With r²SCAN+rVV10, we obtain for Li4Tb3DyTe8 (R-3m, No. 166) (remark: 4f levels left out) an energy above the convex hull of 0.0 meV/atom, a mass density of 6.16 g cm⁻³ and a ΔHf (incl. SOC) of -1.515 eV per atom.